Simulation summary

Task: estimate the transition-state theory on r²SCAN+rVV10 result for the etch step (*Ge)3GeH + N2O(g) → (*Ge)2GeH-O-*Ge + N2(g) (N2O inserting O into the Ge-Ge back bond) on Ge(111) with a single hydrogen atom chemisorbed on each first-layer germanium atom (1.25 nm² slab model) (remark: this method missed its lab check on barriers; a lower path may exist).
Answer: log₁₀ of the barrier-crossing rate (s⁻¹ per free site) from the gas phase at 25 °C and 1 Torr -30.1, log₁₀ of the barrier-crossing rate (s⁻¹ per free site) from the gas phase at 250 °C and 1 Torr -15.6, log₁₀ of the barrier-crossing rate (s⁻¹ per free site) from the gas phase at 600 °C and 1 Torr -7.7 and log₁₀ of the surface reaction rate constant k (s⁻¹) from the adsorbed state at 25 °C -22.9

Task: estimate the transition-state theory on HSE06-D3(BJ)//r²SCAN+rVV10 result for the reaction O-Ni(C5H5)* + H2S → O-Ni(SH)* + CpH (co-reactant's ligand exchange; following O-H* + NiCp2 → O-Ni(C5H5)* + CpH; the grafted Ni is bonded to one O of the surface) on alpha-cristobalite SiO2 (101) surface, single silanol coverage 4.9 /nm² (lateral cell area of 1.63 nm²) (remark: r2SCAN+rVV10 missed its lab check on barriers; a spin crossing wasn't calculated).
Answer: log10 r (r in s⁻¹ per free site), from the gas phase at 1 Torr and 100 °C -12.7, log10 r (r in s⁻¹ per free site), from the gas phase at 1 Torr and 200 °C -9.7, log10 r (r in s⁻¹ per free site), from the gas phase at 1 Torr and 300 °C -7.8 and log10 r (r in s⁻¹ per free site), from the gas phase at 1 Torr and 400 °C -6.4